Computed values

Crystal	Symmetry	Case	Theory	Work function Φ [eV]
SrAgCu	-	(11-20) film, about 11 Å thick, with Pd for the outermost Ag	HSE	3.08
Sc₅ZrAu₄	P4/mmm	(110) surface, 9.4 Å thick	SOGGA	3.54
Ti₆Sn₂O	Fm-3m	(111) surface, 14.3 Å thick	HSE	4.35
Mg₃Sc₄Cu	P4/mmm	(110) surface, 9.2 Å thick	r²SCAN+D3(BJ)	3.52
In₃Te₂	-	film, in (11-20) orientation,, approx. thickness 9 Å, Al instead of the outermost In	GGA-PBEsol	4.31
Sr₂IrGe	Amm2	(010) surface, 11.8 Å thick	r²SCAN+SOC	3.07
MgSc₂Ir	-	film, in (110) orientation,, ~9 Å thick, indexed on the ordered crystal's axes, outermost Ir replaced by Rh	HISS	3.71
HfTiNbPd	P4mm	(110) surface, 11.5 Å thick	r²SCAN	4.13